{"formula": "NiHfGe", "sg": "F-43m, cubic", "case": "in the unit cell of HfNiSn", "xc": "LAK", "net magnetic moment [μB/atom]": 0.00}
{"formula": "Ga3Mn3V2", "sg": "P6_3/mcm, hexagonal", "xc": "PBE", "net magnetic moment [μB/atom]": 0.94}
{"formula": "TaReSe3Te", "sg": "P3m1", "case": "at 6 GPa", "xc": "PBE", "net magnetic moment [μB/atom]": 0.00}
{"formula": "FeVS2F2", "sg": "Pmm2, orthorhombic", "case": "under 8 GPa", "xc": "rev-vdW-DF2", "net magnetic moment [μB/atom]": 0.00}
{"formula": "FeCoLi2F7", "sg": "Imma, orthorhombic", "xc": "PBE+U", "net magnetic moment [μB/atom]": 0.18}
{"formula": "Bi2FeAlO6", "sg": "R3", "case": "+3% biaxial strain in the (0001) plane", "xc": "mBJ", "remark": "not the ground state", "net magnetic moment [μB/atom]": 0.50}
{"formula": "Pb2AsVO6", "sg": "Pmm2", "xc": "LAK", "net magnetic moment [μB/atom]": 0.06}
{"formula": "Mn6Ca4O13", "sg": "Fmm2, orthorhombic", "xc": "PBE+U", "net magnetic moment [μB/atom]": 0.00}
{"formula": "BiInMn3Ti3", "sg": "Amm2, orthorhombic", "xc": "r2SCAN", "remark": "doubtful", "net magnetic moment [μB/atom]": 0.73}
{"formula": "AgFeO2", "sg": "C2/m", "case": "on the lattice of NaFeO2", "xc": "PBEsol", "net magnetic moment [μB/atom]": 0.00}
{"formula": "WMo2ReS8", "sg": "P3m1", "case": "+2% biaxial strain in the (0001) plane, other dimensions held", "xc": "PBE+D3(BJ)", "net magnetic moment [μB/atom]": 0.05}
{"formula": "MnFeF4", "sg": "P-4m2", "xc": "r2SCAN", "net magnetic moment [μB/atom]": 0.00}
{"formula": "VNbO4", "sg": "Pmma", "xc": "HSE06", "net magnetic moment [μB/atom]": 0.30}
{"formula": "CsMnP3O9", "sg": "P-6c2", "xc": "r2SCAN", "net magnetic moment [μB/atom]": 0.00}
{"formula": "VTa2O6", "sg": "P4_2/mnm, tetragonal", "case": "FM spin arrangement", "xc": "LDA (VWN)", "net magnetic moment [μB/atom]": 0.31}
{"formula": "FeCsTe2", "sg": "C2/c, monoclinic", "xc": "PBE", "net magnetic moment [μB/atom]": 0.00}
{"formula": "Co3Sr2Ba2F14", "sg": "P-62m, hexagonal", "xc": "r2SCAN", "net magnetic moment [μB/atom]": 0.14}
{"formula": "FeRuBi2O6", "sg": "R3, rhombohedral", "case": "+1% (0001) biaxial strain", "xc": "HSE06", "remark": "doubtful", "net magnetic moment [μB/atom]": 0.40}
{"formula": "Ni2CoPd", "sg": "P-6m2, hexagonal", "xc": "PBE", "net magnetic moment [μB/atom]": 0.84}
{"formula": "Co2Ni3Cu2", "sg": "R3m", "case": "-2% biaxial strain in the (0001) plane", "xc": "PBE", "net magnetic moment [μB/atom]": 0.71}
{"formula": "MnCrSeTe", "sg": "P3m1, trigonal", "case": "in the unit cell of CrFeSeTe", "xc": "PW91", "net magnetic moment [μB/atom]": 1.56}
{"formula": "MnPbI4", "sg": "R-3m, rhombohedral", "case": "-0.5% (0001) biaxial strain", "xc": "LDA+U", "net magnetic moment [μB/atom]": 0.83}
{"formula": "Ag3Li2Eu", "sg": "Cmmm, orthorhombic", "xc": "LDA (VWN)", "net magnetic moment [μB/atom]": 1.19}
{"formula": "FeCu3", "sg": "Fm-3m, cubic", "case": "in the unit cell of Ni3Fe", "xc": "BLYP", "net magnetic moment [μB/atom]": 0.70}